Compound  System  Functional  Remark  Result
Mg + Ru system (two neutral atoms in free space)  lowest state identified, atoms colliding head-on, vs. initial relative kinetic energy  scalar-relativistic r²SCAN  not checked against measurements  turning-point distance for a collision energy of 1 eV 1.894 angstrom; turning-point distance for a collision energy of 3 eV 1.739 angstrom; turning-point distance for a collision energy of 10 eV 1.498 angstrom; turning-point distance for a collision energy of 30 eV 1.250 angstrom; turning-point distance for a collision energy of 100 eV 0.979 angstrom; turning-point distance for a collision energy of 300 eV 0.731 angstrom
pair of neutral As atoms in vacuum  lowest state identified, atoms colliding head-on, vs. initial relative kinetic energy  scalar-relativistic LDA  not checked against measurements  turning-point distance for a collision energy of 1000 eV 0.594 angstrom; turning-point distance for a collision energy of 3000 eV 0.4138 angstrom
K + Y system (two neutral atoms in free space)  lowest state identified, atoms colliding head-on, vs. initial relative kinetic energy  scalar-relativistic PBE0  not checked against measurements  turning-point distance for a collision energy of 1 eV 2.445 angstrom; turning-point distance for a collision energy of 3 eV 2.109 angstrom; turning-point distance for a collision energy of 10 eV 1.748 angstrom; turning-point distance for a collision energy of 30 eV 1.424 angstrom; turning-point distance for a collision energy of 100 eV 1.086 angstrom; turning-point distance for a collision energy of 300 eV 0.815 angstrom
Cr + W system (two neutral atoms in free space)  lowest state identified, atoms colliding head-on, vs. initial relative kinetic energy  scalar-relativistic LDA  not checked against measurements; lacks spin-orbit coupling, which matters here  turning-point distance for a collision energy of 1 eV 1.474 angstrom; turning-point distance for a collision energy of 3 eV 1.438 angstrom; turning-point distance for a collision energy of 10 eV 1.352 angstrom; turning-point distance for a collision energy of 30 eV 1.220 angstrom; turning-point distance for a collision energy of 100 eV 1.026 angstrom
an isolated pair of neutral N and Ta atoms  lowest electronic state found, head-on collision, by centre-of-mass energy  scalar-relativistic Hartree-Fock  not checked against measurements; lacks spin-orbit coupling, which matters here  turning-point distance for a collision energy of 1 eV 1.413 angstrom; turning-point distance for a collision energy of 3 eV 1.353 angstrom; turning-point distance for a collision energy of 10 eV 1.228 angstrom; turning-point distance for a collision energy of 30 eV 1.064 angstrom; turning-point distance for a collision energy of 100 eV 0.854 angstrom
K + Pd system (two neutral atoms in free space)  lowest state identified, atoms colliding head-on, vs. initial relative kinetic energy  scalar-relativistic MP2  not checked against measurements  turning-point distance for a collision energy of 1000 eV 0.580 angstrom; turning-point distance for a collision energy of 3000 eV 0.3955 angstrom
Cs + Ta system (two neutral atoms in free space)  lowest state identified, atoms colliding head-on, vs. initial relative kinetic energy  scalar-relativistic MP2  not checked against measurements  turning-point distance for a collision energy of 300 eV 1.014 angstrom
Cr + La system (two neutral atoms in free space)  lowest state identified, atoms colliding head-on, vs. initial relative kinetic energy  scalar-relativistic CCSD(T)  not checked against measurements; less sure, as one determinant describes the pair poorly  turning-point distance for a collision energy of 3 eV 1.735 angstrom; turning-point distance for a collision energy of 10 eV 1.552 angstrom
Os + Bi system (two neutral atoms in free space)  lowest state identified, atoms colliding head-on, vs. initial relative kinetic energy  scalar-relativistic MP2  not checked against measurements  turning-point distance for a collision energy of 300 eV 1.053 angstrom
Au + Tl system (two neutral atoms in free space)  lowest state identified, atoms colliding head-on, vs. initial relative kinetic energy  scalar-relativistic LDA  not checked against measurements; lacks spin-orbit coupling, which matters here  turning-point distance for a collision energy of 1 eV 1.988 angstrom; turning-point distance for a collision energy of 3 eV 1.921 angstrom; turning-point distance for a collision energy of 10 eV 1.775 angstrom; turning-point distance for a collision energy of 30 eV 1.577 angstrom; turning-point distance for a collision energy of 100 eV 1.310 angstrom
Nb + Rh system (two neutral atoms in free space)  lowest state identified, atoms colliding head-on, vs. initial relative kinetic energy  scalar-relativistic MP2  not checked against measurements; far from CCSD(T), as second order isn't enough  turning-point distance for a collision energy of 10 eV 1.464 angstrom; turning-point distance for a collision energy of 30 eV 1.322 angstrom
an isolated pair of neutral N and Se atoms  lowest electronic state found, head-on collision, by centre-of-mass energy  scalar-relativistic MP2  not checked against measurements  turning-point distance for a collision energy of 3000 eV 0.2475 angstrom